Simulation summary

Q: What does r2SCAN give for TaRhPdZn [I$\bar{4}$m2]?
A: The formation enthalpy is -0.51 eV/atom.

Task: estimate the rSCAN result for ordered In₀.₂₅Ga₀.₂₅Al₀.₅Sb [R3m, rhombohedral].
Answer: formation enthalpy -0.24 eV/atom

Q: What does PBEsol give for MnIrCoGe [F$\bar{4}$3m]?
A: The formation enthalpy is -0.21 eV/atom.

Task: estimate the PET-MAD-S 1.6 (machine-learned potential) result for Cu$_{2}$HgGeSe$_{3}$Te [Amm2].
Answer: formation enthalpy -0.25 eV/atom

Task: estimate the RPA@r2SCAN result for ZrNiPdSi2 [I-4m2].
Answer: formation enthalpy -0.74 eV/atom

Task: estimate the r2SCAN result for PbFCl-type ErOCl (remark: doubtful: the cell isn't fully relaxed).
Answer: formation enthalpy -3.17 eV/atom
Experimentally, ErOCl (phase not stated) has a formation enthalpy of -991 kJ/mol, or -3.42 eV/atom (298 K).

Q: What does LDA give for HgCd$_{4}$S$_{3}$Se$_{2}$ [Imm2] (remark: doubtful: it includes the strain energy of another functional's geometry)?
A: The formation enthalpy is -0.54 eV/atom.

Task: estimate the MACE-MPA-0 (machine-learned potential) result for Ni$_{3}$Al$_{4}$ [R$\bar{3}$m].
Answer: formation enthalpy -0.31 eV/atom

Task: estimate the PBEsol result for Ag$_{2}$CuSn [Fm$\bar{3}$m].
Answer: formation enthalpy 0.08 eV/atom

Q: What does PET-OMat-S (machine-learned potential) give for Zr$_{2}$Ta$_{2}$NbFe [C2/m]?
A: The formation enthalpy is -0.09 eV/atom.

Q: What does PBEsol give for Cs$_{2}$NaLi$_{2}$Br$_{5}$ [P$\bar{1}$]?
A: The formation enthalpy is -1.75 eV/atom.

Task: estimate the r2SCAN+D3(BJ) result for MoW$_{3}$S$_{3}$Se$_{5}$ [P3m1].
Answer: formation enthalpy -0.76 eV/atom

Task: estimate the MACE-MPA-0 (machine-learned potential) result for HfMn$_{3}$Li$_{8}$ [P3m1] (remark: not the ground state).
Answer: formation enthalpy 0.36 eV/atom

Q: What does HSE06 give for Sc$_{5}$HfCu$_{4}$ [P4/mmm]?
A: The formation enthalpy is -0.20 eV/atom.

Task: estimate the rVV10 result for Mg$_{2}$Pb$_{4}$I$_{11}$Br [Pm].
Answer: formation enthalpy -1.13 eV/atom

Task: estimate the BLYP result for Rh7Li [Fm-3m].
Answer: formation enthalpy -0.12 eV/atom